Simulation summary

r2SCAN run on monoclinic Ti2CoCu in P2_1/m, #11, (010) face, 6.0-Å-thick slab finished: density of states within about 0.2 eV of the Fermi level = 0.759 states/eV per atom
PBEsol run on trigonal AuCuSnBi in P3m1, #156, (11-20) face, 4.4-Å-thick slab finished: density of states within about 0.2 eV of the Fermi level = 0.353 states/eV per atom
PBE+rVV10L run on TiAl4, slab cut parallel to the (001) plane, ≈10-Å-thick layer, film plane {310} in the underlying cubic frame, outermost Al exchanged for Ni finished: density of states within about 0.2 eV of the Fermi level = 0.829 states/eV per atom
PBE run on TaW, (100) film, about 11 Å thick, with Nb for the outermost Ta finished: density of states within about 0.2 eV of the Fermi level = 1.109 states/eV per atom